DFT results

Compound, System, Functional, d(C–P) to the closest P atom [Å], d(C–In) to the closest In atom [Å], C–In distance to the 2nd nearest In atom [Å]
InP (indium phosphide), "interstitial carbon atom, charge-neutral, N↑ − N↓ = 2", r2SCAN, 1.69, 2.20, 2.21